Simulation summary

* rock-salt indium monotelluride, +2% [110] uniaxial strain: HSE03 near-Fermi-level density of states (DOS, window half-width ≈ 0.2 eV) 0.454 states/eV per atom, average Fermi velocity 9.986 10⁵ m/s
* manganese aluminum boride MAB phase: DFT-r2SCAN maximum first-shell bond length around boron 1.741 angstrom
* hexagonal Al$_5$Co (No. 189): SevenNet-0 (machine-learned potential) (remark: without LO-TO splitting) highest-frequency Γ mode without LO–TO splitting 336 cm⁻¹
* triclinic Al$_5$Cu$_4$ (No. 2): DFT-PBEsol average volume per atom 13.5 Å³ per atom
* B2 NiTi, P = 8 GPa: r2SCAN-L reflectance R at λ = 589 nm 34.16 %, refractive index at 589 nm 3.207, imaginary refractive index (589 nm) 1.336, refractive index at 193 nm 0.797, imaginary refractive index (193 nm) 1.892
* tetragonal Ge$_2$Ni$_2$PdPt (No. 99): SevenNet-0 (machine-learned potential) frequency of the lowest Γ-point optical mode (negative values denote imaginary frequencies) 44.63 cm⁻¹
* GePt2S4Se2 (P3m1): DFT (LDA) (remark: doubtful: it includes the strain energy of another functional's geometry) ΔH$_f$ -0.39 eV/atom
* Ni3CoInBi (P-6m2): DFT-PBEsol bulk modulus K 156 GPa
* La2Au6Al (P-3m1): vdW-DF3-opt2 (remark: doubtful) near-Fermi-level density of states (DOS, window half-width ≈ 0.2 eV) 0.414 states/eV per atom
* stibnite Sb2S3 (Pnma): r2SCAN+rVV10 calculated lowest direct band-gap energy E$_{dir}$ 1.595 eV; vs experiment: smallest direct gap = 1.72 eV (single crystal, optical absorption)
* Li6PO5Cl (F-43m): rSCAN average volume per atom 10.6 Å³ per atom
* trigonal PtTe$_4$Ti (No. 164): PBEsol+DMFT largest local d moment surviving at long times in the paramagnet 0.210 Bohr magnetons, maximum instantaneous local moment of a d shell 1.551 Bohr magnetons, quasiparticle mass enhancement 1.183